Simulation summary

- Pt$_{2}$Ti$_{2}$SiGe (P-4m2): DFT-PBEsol highest Γ-point phonon frequency of the simulation cell 355.8 cm^-1, ΔH$_{mix}$ relative to TiPtGe (F-43m) and TiPtSi (F-43m) -1.233 meV per atom
- Sn2ZnO3 (P21/m): PBE+D3 theoretical bandgap energy 0.8 eV
- Sn5SiC6 (P31m): PBE+D3 (remark: doubtful: it includes the strain energy of another functional's geometry) ΔH$_{mix}$ relative to SiC (P63mc) and SnC (P63mc) 26.12 meV per atom
- ZrSiS (P4/nmm), (100) surface, 5.3 Å film: DFT-PBE electron work function 4.4 eV